First-principles data

At the rVV10 level, a neutral vacant S site (site 2 of 4) in orthorhombic TaNb2MoS8 (space group Pmm2, No. 25) (24-atom cell) shows a N(E) within ~0.4 eV of E_F of 0.474 states/eV per atom.

At the LDA level, tetragonal MgMnAu14 (space group P4/mmm, No. 123) shows a N(E) within ~0.4 eV of E_F of 0.353 states/eV per atom, a spin polarization P close to the Fermi level of -18.20 % and a largest on-site spin moment of 4.101 Bohr magnetons.

According to AM05, Ca2Pt3PdGe4 (space group P-4m2) has a N(E) within ~0.4 eV of E_F of 0.458 states/eV per atom.

At the MS-PBEl level, Te replacing S in rhombohedral LaYPS (space group R3m, No. 160) (1 in 7) shows a N(E) within ~0.4 eV of E_F of 0.351 states/eV per atom.

At the SOGGA level, a neutral vacant N site (3-fold site) in monoclinic LiSr2Fe2N3 (space group C2/c, No. 15) (32-atom cell) shows a N(E) within ~0.4 eV of E_F of 0.470 states/eV per atom, a spin polarization P close to the Fermi level of 1.23 %, a total spin magnetic moment of the cell of 0.129 Bohr magnetons and a largest on-site spin moment of 1.777 Bohr magnetons.

At the PBEsol level, tetragonal Ti2Ru4Ni2AlSi3 (space group I4mm, No. 107) shows a N(E) within ~0.4 eV of E_F of 0.511 states/eV per atom.

According to HSEsol, monoclinic Sc2CuGa2 (space group C2/m, No. 12) has a N(E) within ~0.4 eV of E_F of 0.430 states/eV per atom.

According to mBEEF, Cd replacing Mg (14-fold site) in tetragonal Mg3Ag4Al (space group I4/mmm, No. 139) (1 in 15) has a N(E) within ~0.4 eV of E_F of 0.230 states/eV per atom.

At the AM05 level, a neutral vacant Sn site (site 1 of 3) in orthorhombic AuCu4Sn3 (space group Pmm2, No. 25) (32-atom cell) shows a N(E) within ~0.4 eV of E_F of 0.416 states/eV per atom.

At the LAK level, S replacing C (next to 4 Si) in trigonal ordered Ge0.5Si2.5C (space group P3m1, No. 156) (1 in 8) (remark: doubtful: the cell, or its vacuum, may be too small for this result) shows a N(E) within ~0.4 eV of E_F of 0.087 states/eV per atom.

At the TM level, Cd substituting for In (site 2 of 3) in In5Se6 (space group C2/m) (1 in 15) shows a N(E) within ~0.4 eV of E_F of 0.237 states/eV per atom.

At the PBEsol level, Pb replacing Si (site 3 of 5) in monoclinic Sn3Ge4Si5 (space group Pm, No. 6) (1 in 10) shows a N(E) within ~0.4 eV of E_F of 0.079 states/eV per atom.